[binary-encounter-Bethe (BEB) theory on G0W0 levels//ωB97X-D3(BJ)] gaseous Co(CF3)(CO)4, name: tetracarbonyl(trifluoromethyl)cobalt (remark: not checked against measurements): electron-impact total ionization cross section (TICS) at 70 eV = 19.1 Å², electron-impact total ionization cross section (TICS) at 100 eV = 20.2 Å², electron-impact total ionization cross section (TICS) at 200 eV = 18.3 Å², electron-impact total ionization cross section (TICS) at 500 eV = 12.1 Å², electron-impact total ionization cross section (TICS) at 1000 eV = 7.69 Å²
[binary-encounter-Bethe (BEB) theory on G0W0 levels//ωB97X-D3(BJ)] gaseous AlCl2(NHtBu), name: (tert-butylamido)dichloroaluminium (remark: not checked against measurements): electron-impact total ionization cross section (TICS) at 70 eV = 23.2 Å², electron-impact total ionization cross section (TICS) at 100 eV = 22.4 Å², electron-impact total ionization cross section (TICS) at 200 eV = 17.4 Å², electron-impact total ionization cross section (TICS) at 500 eV = 10.1 Å², electron-impact total ionization cross section (TICS) at 1000 eV = 6.05 Å²